Calculated properties

ScInGa2O6 (P-3m1)
functional: SevenNet-l3i5+D3(BJ) (machine-learned potential)
lowest optical phonon at the zone centre (negative if imaginary): 94.33 cm⁻¹